formula, space group, case, method, remark, substitution energy [eV]
Pb₂O₃, #148, "Sb dopant on a Pb site (6-fold site), 1/16 substitution", PET-OMat-S (machine-learned potential), doubtful: it relaxed to a cell whose proportions differ from the given one's by over 8%, -2.3
Ta₆AlGe, #200, "Sb dopant on a Ge site, 1/4 substitution", DFT (LDA), doubtful: it includes the strain energy of another functional's geometry, 0.3
Sr₂MgIr₄Sb₃, #21, "Pd dopant on an Ir site (site 1 of 3), 1/12 substitution", PET-OMat-S (machine-learned potential), -, -0.5
marcasite-type RuN₂, -, "Br dopant on a N site, 1/16 substitution", r2SCAN+SOC, doubtful: it includes the strain energy of another functional's geometry, 2.7
RbCN5O2, P1, "P substituting for N (site 4 of 5), 1 in 20", DFT-PBEsol, doubtful: it relaxed to a cell whose proportions differ from the given one's by over 8%, -4.1
Be6NiZn, R-3m, "Fe substituting for Be (next to 10 Be, 1 Ni and 3 Zn), 1 in 24", DFT-HSE06, -, 0.6
Ba₃MoO₆, #12, "Sr dopant on a Ba site (6-fold site), 1/12 substitution", DFT-r2SCAN, -, -0.7
MgIr2In, Fm-3m, "Ca substituting for Mg, 1 in 8", optB86b-vdW, doubtful: it includes the strain energy of another functional's geometry, 0.5